{"compound": "WCu4", "space_group": "C2/m", "method": "r²SCAN", "c-axis length [Å]": 10.57, "theoretical density [g/cm^3]": 11.44, "average nearest-neighbor distance ⟨dNN⟩ [Å]": 2.532, "average distance between W and its 12 nearest neighbours [Å]": 2.680}
{"compound": "orthorhombic RbCN", "space_group": "Pmmn, orthorhombic", "method": "PBEsol", "ΔEf [eV/atom]": -0.23, "lab value": "RbCN (Fm-3m): formation enthalpy = -117 kJ/mol (298.15 K)"}
{"compound": "tetragonal ScZrGe2As2", "space_group": "P4mm, tetragonal", "method": "OFR2", "volume [Å³/atom]": 18.8}
{"compound": "Hg5S2Te3", "space_group": "Imm2", "method": "PBEsol", "remark": "without LO-TO splitting", "ω_max(Γ) [1/cm]": 245}